{"formula": "YLuO3", "sg": "P3m1, trigonal", "case": "under biaxial strain of +2% in the (11-20) plane, other dimensions fixed", "xc": "PET-MAD-S 1.6 (machine-learned potential)", "strain energy [meV atom⁻¹]": 9.780, "mean in-plane stress σ_∥ (positive = tensile) [GPa]": 5.734}
{"formula": "hexagonal Rb3Sb", "case": "-4.5% uniaxial deformation along [1-100]", "xc": "PBEsol", "strain energy [meV atom⁻¹]": 5.427, "tension-positive uniaxial stress [GPa]": -0.844}
{"formula": "hexagonal InN", "case": "uniaxial [0001] strain of +3%, laterally clamped", "xc": "vdW-DF-cx", "strain energy [meV atom⁻¹]": 8.900, "tension-positive uniaxial stress [GPa]": 5.850}
{"formula": "ScPb2TaO6", "sg": "Amm2, orthorhombic", "case": "-0.5% uniaxial deformation along [001]", "xc": "PBEsol", "strain energy [meV atom⁻¹]": 0.143, "tension-positive uniaxial stress [GPa]": -0.721}
{"formula": "Al3P2As", "sg": "P3m1, trigonal", "case": "[11-20]–[1-100] shear strain: +1.12%", "xc": "GFN1-xTB (tight binding)", "strain energy [meV atom⁻¹]": 0.322, "tangential stress [GPa]": 0.431}
{"formula": "Cd2AsCl", "sg": "R3m, rhombohedral", "case": "(0001) biaxial strain, ε = +0.8%", "xc": "PBEsol", "strain energy [meV atom⁻¹]": 0.933, "mean in-plane stress σ_∥ (positive = tensile) [GPa]": 0.753}
{"formula": "BaSnGe3O9", "sg": "P-6c2, hexagonal", "case": "under biaxial strain of +3.6% in the (10-10) plane, other dimensions fixed", "xc": "MACE-MPA-0 (machine-learned potential)", "strain energy [meV atom⁻¹]": 26.11, "mean in-plane stress σ_∥ (positive = tensile) [GPa]": 6.761}
{"formula": "Al3PAsSb", "sg": "P3m1", "case": "-2% uniaxial strain along [11-20]", "xc": "PET-OMAD-S+D3(BJ) (machine-learned potential)", "strain energy [meV atom⁻¹]": 2.331, "tension-positive uniaxial stress [GPa]": -1.595}
{"formula": "Bi3SbS3Te3", "case": "two-dimensional structure, ε_biax = -1% in plane", "xc": "MACE-MPA-0 (machine-learned potential)", "strain energy [meV atom⁻¹]": 1.334, "mean in-plane 2D stress (positive = tensile) [N/m]": -0.709}
{"formula": "zinc-blende MnN", "case": "under biaxial strain of +2% in the (110) plane, other dimensions fixed", "xc": "PET-OMat-S (machine-learned potential)", "strain energy [meV atom⁻¹]": 10.40, "mean in-plane stress σ_∥ (positive = tensile) [GPa]": 7.793}
{"formula": "Ru11Rh", "sg": "Amm2, orthorhombic", "case": "(010) biaxial strain, ε = +2.4%", "xc": "PET-OMat-S (machine-learned potential)", "strain energy [meV atom⁻¹]": 30.09, "mean in-plane stress σ_∥ (positive = tensile) [GPa]": 14.01}
{"formula": "Ni2GeSi", "sg": "Pmn2_1, orthorhombic", "case": "(001) biaxial strain, ε = +3%", "xc": "PBEsol", "remark": "doubtful", "strain energy [meV atom⁻¹]": 17.14}
{"formula": "TiTa6", "sg": "R-3, rhombohedral", "case": "(0001) biaxial strain, ε = +0.75%", "xc": "PBEsol", "remark": "doubtful", "strain energy [meV atom⁻¹]": 1.268}
{"formula": "MoSTe", "case": "two-dimensional structure, uniaxially strained by +2% along a shortest lattice vector", "xc": "PET-MAD-S 1.6 (machine-learned potential)", "strain energy [meV atom⁻¹]": 3.977, "uniaxial membrane stress (negative in compression) [N/m]": 1.890}
{"formula": "CaSn2ZnO4", "sg": "I4mm", "case": "-2% biaxial strain in the (001) plane", "xc": "PET-OMAD-S+D3(BJ) (machine-learned potential)", "strain energy [meV atom⁻¹]": 6.055, "mean in-plane stress σ_∥ (positive = tensile) [GPa]": -2.982}
{"formula": "Pb2ZrTiO6", "sg": "Pmm2", "case": "+2% biaxial strain in the (010) plane", "xc": "RPBE", "remark": "doubtful: it includes the strain energy of another functional's geometry", "strain energy [meV atom⁻¹]": -3.668}